First-principles data

Within rev-vdW-DF2, the conversion of Mo(NH₂)Br* and H* to Mo(NH₂)* and HBr* on the mixed Mo–N termination of β-Mo₂N(001) (remark: the saddle is only one stage's, and another may be higher; DFT didn't follow the whole path) is found to have a stretched Mo-Br bond length in the TS geometry (bond breaking) of 2.55 Å, a Br-H bond length in the transition state (forming bond) of 1.66 Å, a TS imaginary mode frequency with a frozen slab (absolute value) of 500 cm⁻¹, a net QTAIM charge on the adsorbate in the transition state of -0.32 e and an E_ZPE(TS) − E_ZPE(IS) of -0.04 eV.